compound  space group  theory  E_mix (ref. LaSeO3Cl and LaSO3Cl, both P21/m) [meV per atom]
La2SeSO6Cl2  Pm  LDA  1.328